We ran r2SCAN+rVV10 on tris(methylcyclopentadienyl)yttrium adsorbed on amorphous HfO₂ with 6.7 OH/nm² (1.19 nm² cell) (remark: not checked against measurements; crowded by its periodic images; one patch of a glass that a learned potential made) and found that its molecular adsorption energy, E(surface + molecule) − E(surface) − E(molecule) is -1.64 eV.

When H2 adsorbed on amorphous WO₃ with 4.1 OH·nm⁻² representing the native oxide on tungsten, following the surface reaction O-H* + MoCl₅ → O-MoCl₄* + HCl (1.46 nm² cell) is calculated with rev-vdW-DF2//r2SCAN+rVV10 (remark: not checked against measurements; one patch of a glass that a learned potential made; the precursor's own reaction is doubtful), the molecular adsorption energy, E(surface + molecule) − E(surface) − E(molecule) is -0.03 eV.

We ran ωB97M-V//r2SCAN+rVV10 on methoxo(methyl)bis(methylcyclopentadienyl)hafnium adsorbed on (101) surface of α-cristobalite SiO₂ at a coverage of 4.9 NH₂ nm⁻² (1.63 nm² cell) (remark: not checked against measurements; the slab has a lower form; the surface is metastable, as it has a lower form) and found that its molecular adsorption energy, E(surface + molecule) − E(surface) − E(molecule) is -1.05 eV.

When HfCl4 adsorbed on a full inhibitor layer of butanethiol (bound by BuSH → C4H9S* + ½ H2; 5.9 per nm²) on pristine Cu(100) (1.01 nm² cell) is calculated with rev-vdW-DF2//r2SCAN+rVV10 (remark: not checked against measurements), the molecular adsorption energy, E(surface + molecule) − E(surface) − E(molecule) is -0.29 eV.

We ran optB88-vdW//r2SCAN+rVV10 on Mo(C6H6)2 adsorbed on a full inhibitor layer of aniline (bound by aniline → C6H6N* + ½ H2; 2.7 per nm²), less one molecule per cell, on bare W(110) (1.48 nm² cell) (remark: not checked against measurements; a structure isn't fully relaxed) and found that its molecular adsorption energy, E(surface + molecule) − E(surface) − E(molecule) is -0.85 eV.

When bis(ethylcyclopentadienyl)ruthenium adsorbed on a full inhibitor layer of ethanol (bound by EtOH + OH* → C2H5O* + H2O; 3.4 per nm²) on OH-terminated a-MoO₃ (4.1 OH/nm²) as a model for molybdenum native oxide (1.46 nm² cell) is calculated with optB88-vdW//r2SCAN+rVV10 (remark: not checked against measurements; its electronic state is in doubt; one patch of a glass that a learned potential made), the molecular adsorption energy, E(surface + molecule) − E(surface) − E(molecule) is -1.37 eV.

We ran rev-vdW-DF2//r2SCAN+rVV10 on Mo(CO)6 adsorbed on a full inhibitor layer of pivalic acid (bound by tBuCOOH → C5H9O2* + ½ H2; 3.9 per nm²) on clean TiN(100) (1.78 nm² cell) (remark: not checked against measurements; its electronic state is in doubt; the reference layer relaxed to a lower form) and found that its molecular adsorption energy, E(surface + molecule) − E(surface) − E(molecule) is -0.33 eV.

When bis(ethylcyclopentadienyl)ruthenium adsorbed on a full inhibitor layer of aniline (bound by aniline → C6H6N* + ½ H2; 2.4 per nm²), less one molecule per cell, on pristine Ta(110) (1.23 nm² cell) is calculated with r2SCAN+rVV10 (remark: not checked against measurements), the molecular adsorption energy, E(surface + molecule) − E(surface) − E(molecule) is -2.54 eV.